{"formula": "orthorhombic neodymium orthoborate", "xc": "DFT (r2SCAN)", "density [g/cc]": 5.75, "formation energy with respect to competing phases [meV atom⁻¹]": -86}